Calculated properties

Crystal; Symmetry; System; Method; Remark; Result; lab value
MgCdZn4O6; P3, #143; neutral Zn vacancy (VZn) (site 2 of 2), 36 atoms per supercell; DFT (PBEsol); doubtful: the moment doesn't fit the electron count, so bands are partly filled on this k-mesh; "calculated max. energy gap near E_F 1.009 eV; calculated energy gap between occupied and unoccupied states 0.000 eV"; -
Sr2Ti2O5; P4/mmm, #123; -; HSE06 hybrid DFT; -; density of states N(E) averaged over approximately E_F ± 0.4 eV 0.207 states/eV per atom; -
CaTaNO2; I4/mcm, #140; Mo-for-Ta substitution (MoTa), site fraction 1/8; HSE06 hybrid DFT; -; "calculated max. energy gap near E_F 1.572 eV; calculated energy gap between occupied and unoccupied states 1.572 eV; total spin magnetic moment of the cell 0.999 μB; largest atomic spin magnetic moment 0.888 μB"; undoped CaTaNO2 (perovskite, Pnma): band gap 2.4 eV
TiNb2Ru4Al; R-3m, #166; neutral interstitial C atom (C_i), 32-atom host supercell, chemical potentials taken from the elemental phases; PET-MAD-S 1.6 (machine-learned potential); -; E_form 0.68 eV; -
MgYAl; P63/mmc, #194; (10-10) surface, 17.4 Å thick film; r2SCAN meta-GGA; -; density of states N(E) averaged over approximately E_F ± 0.2 eV 0.611 states/eV per atom; -
MgRh2Zn2; P4/mbm, #127; (100) surface, 13.8 Å thick film; r2SCAN+SOC; -; electron work function 4.29 eV; -
YPdNiIn; F-43m, #216; (110) surface, 7.0 Å thick film; N12; -; calculated electronic band gap 0.00 eV; -
Zr2TiSe3Te3; Cm, #8; freestanding sheet, 1L nanosheet; rVV10; -; electron work function 5.11 eV; -